Calculated properties

LC-ωPBE-D3(BJ)/SMD//B3LYP-D4 gives HF-mediated Si–N bond cleavage in the Si(NHSiH$_{3}$)(NH$_{2}$)$_{2}$-NH$_{2}$ cluster model of SiN_x in water (associative pathway, 3 additional explicit waters, etchant concentration 1 mol/L) (remark: this method missed its lab check; the change with temperature is unreliable; ωB97M-V's Si-N barriers are far below those from measured etch rates) a log10 k (Eyring, per bond, k in s⁻¹, 80 °C, 1 M etchant) of 9.9.

ωB97M-V/C-PCM//B3LYP-D4 predicts that HF$_{2}$⁻-mediated Ge–Si bond scission in the SiGe model cluster GeH$_{2}$(SiH$_{3}$)-SiH$_{3}$ in water (3 extra explicit H2O, [etchant] = 1 M, direct route, no adduct) (remark: this method missed its lab check; the change with temperature is unreliable; ωB97M-V's barriers for Ge and SiGe are far above those from measured etch rates) has a log10 k (Eyring, per bond, k in s⁻¹, 80 °C, 1 M etchant) of -13.2.